We ran r2SCAN meta-GGA on rhombohedral Re₂B₃ (R3̄m) and found that its G-modulus is 180 GPa and its Young's modulus is 461 GPa.